Within DFT-r2SCAN, Cs3Sr2F7 (space group I4/mmm) is found to have a density of 4.27 g/cm³, an energy above competing phases of 18 meV/atom and a cohesive energy of 4.51 eV/atom. Within G₀W₀@r2SCAN (with r2SCAN's spin-orbit coupling added), Pb2WO5 (space group C2/m, no. 12) is found to have a theoretical least direct gap by G0W0 with spin-orbit coupling of 4.83 eV and a theoretical excess of the least direct gap over the band gap by G0W0 with spin-orbit coupling of 0.22 eV. Ca3Bi2Se6 (space group R-3m) was studied in DFT-HSE06, where its theoretical band gap equals 1.51 eV. Within r2SCAN+rVV10, the (10-10) surface of InAl2N3 (space group P6_3mc, no. 186) is found to have a semilocal electron affinity of 3.46 eV and a semilocal ionisation energy of 5.16 eV. Sr15Cu8Ir8SbO48 (space group P1, no. 1) was studied in r2SCAN+U (remark: the magnetic order is undecided), where its largest atomic moment equals 1.13 μB, its magnetisation equals 0.08 T and its lead of parallel spins over the best other order equals -13 meV per magnetic atom. Within DFT-r2SCAN, FeAlSi (space group I4mm, no. 107) is found to have a shear modulus of 105 GPa and a Young's modulus of 259 GPa. Within the study of adsorption in HSE06 (starting from r2SCAN's structures), the (10-10) surface of Nb2AlC MAX phase is found to have an adsorption energy of O by HSE06 of -2.11 eV. Within DFT-HSE06, HgCd2SeS2 (space group Imm2, no. 44) is found to have a theoretical band gap of 1.21 eV. Within r2SCAN+U ΔSCF, scaled to measurement, palmierite-type Ba3Nb2O8 (space group R-3m, no. 166) is found to have an estimated energy of Ce³⁺'s lowest 4f-5d absorption of 3.62 eV. kesterite Ag2ZnGeS4 (space group I-4, no. 82) was studied in r2SCAN+rVV10, where its elongation of the equilibrium shape equals 1.12, its flatness of the equilibrium shape equals 1, its share of the equilibrium shape on its main form of face equals 65 %, its mean surface energy of the equilibrium shape equals 0.59 J/m², its formation energy of a 5 nm particle equals -0.372 eV per atom and its sphericity of the equilibrium shape equals 0.93. Within r2SCAN, against HSE06's band edges, a Cu-for-Zn substitution (CuZn) in Sr2ZnS3 (space group Pnma, no. 62) is found to have a defect's donor level, below the conduction-band bottom of 2.94 eV, a defect's acceptor level, above the valence-band top of 1.12 eV and a defect's deepest level, from the nearer band edge of 1.12 eV. The (11-23) surface of Gd3InO6 (space group R-3, no. 148) was studied in DFT-r2SCAN, where its surface energy equals 1.24 J/m². Cu4Hg8Ga3IrS16 (space group I-4, no. 82) was studied in DFT-r2SCAN, where its energy of formation equals -0.36 eV per atom. Within DFT-HSE06, Cu3Ni4SnV16O48 (space group C2, no. 5) is found to have a density of 3.63 g/cm³ and an energy above competing phases of 25 meV/atom. Within G₀W₀@r2SCAN, with the vacuum from r2SCAN, the (0001) surface of potassium tellurite (K2TeO3) (space group P-3, no. 147) is found to have an electron affinity by G0W0 of -0.46 eV and an ionisation energy by G0W0 at the most stable face of 5.75 eV. Within DFT-r2SCAN, the (20-1) surface of SrP3 (space group C2/m, no. 12) is found to have an ionization potential of 2.99 eV. Within DFT-r2SCAN, InHf3N2 (space group P6_3/mmc, no. 194) is found to have an elongation of the equilibrium shape of 1.13, a flatness of the equilibrium shape of 1, a share of the equilibrium shape on its main form of face of 51.3 %, a mean surface energy of the equilibrium shape of 1.72 J/m², a formation energy of a 5 nm particle of -1.165 eV per atom and a sphericity of the equilibrium shape of 0.94. Be15SnTe8S8 (space group C2, no. 5) was studied in r2SCANh, where its volume equals 18.9 Å³ per atom. spinel zinc gallate (space group Fd-3m, no. 227) was studied in DFT-HSE06, where its theoretical band gap equals 4.42 eV. Within DFT-r2SCAN, ScAlGe (space group Cmcm) is found to have an elongation of the equilibrium shape of 1.14, a flatness of the equilibrium shape of 1.08, a share of the equilibrium shape on its main form of face of 57 %, a mean surface energy of the equilibrium shape of 1.09 J/m², a formation energy of a 5 nm particle of -0.476 eV per atom and a sphericity of the equilibrium shape of 0.90. Within DFT-r2SCAN, MgGa2GeN4 (space group I-42m) (remark: no self-trapped carrier was found) is found to have a hole self-trapping energy of 0.00 eV. Within r2SCAN+rVV10, SrUF6 (space group Fm-3m, no. 225) is found to have an energy of formation of -4.01 eV per atom. GdAu2 (space group I4/mmm, no. 139) was studied in DFT-PBEsol, where its energy to lift an f electron into the empty bands, in the Hubbard-I limit equals 8.0 eV. The (110) surface of In2MoO6 (space group P42/mnm) was studied in DFT-r2SCAN, where its ionization potential equals 7.13 eV.